* perovskite-phase BaTiO₃ with Sn occupying 4 of the Ti sites in 8 formula units, Cc structure, single quasi-random supercell, no applied stress, pseudo-cubic axes a, b, c from shortest to longest: r2SCAN+rVV10 (remark: this method missed its lab check) relative contribution of the soft mode to the lattice dielectric constant along b 0.15, soft-mode share of the c-axis lattice permittivity 0.15
* Ruddlesden-Popper phase Sr₂TiO₄ with 1 La-for-Sr and 1 Na-for-Sr substitutions per 4 formula units, lowest arrangement found, stress-free, space group Cm, the ideal Ruddlesden-Popper cell's axes a ≤ b: DFT-LDA (remark: the same calculation in r2SCAN+rVV10 missed its lab check; the cell is polar, so this may be a frozen ferroelectric's response) relative contribution of the soft mode to the lattice dielectric constant along b 0.23
* NaCl-type MgO with 2 Be substituted for Mg per 16 formula units, one special quasirandom structure, (111) film biaxially strained by +1%, space group P1, pseudocubic a ≤ b ≤ c: r2SCAN+rVV10 (remark: this method missed its lab check; r2SCAN+rVV10 missed a lab check of how strain shifts anatase's soft mode) relative contribution of the soft mode to the lattice dielectric constant along b 0.20
* a (111) superlattice of perovskite SrTiO3 and CaZrO3, 2 and 2 cation planes in turn, stress-free, space group R3, pseudocubic axes a ≤ b ≤ c: DFT-LDA (remark: the same calculation in r2SCAN+rVV10 missed its lab check; the cell is polar, so this may be a frozen ferroelectric's response; omits the quantum motion that keeps real SrTiO3 non-polar) relative contribution of the soft mode to the lattice dielectric constant along b 0.19, soft-mode share of the c-axis lattice permittivity 0.19